{"formula": "rhombohedral Sc7CBr12", "sg": "R3", "xc": "MS1", "electronic density of states near the Fermi level (within about 0.4 eV) [states/eV per atom]": 0.376}
{"formula": "GaNbO4", "sg": "P2/c", "case": "(001) surface, 4.9 Å film", "xc": "PBEsol", "surface energy σ [J/m2]": 1.15}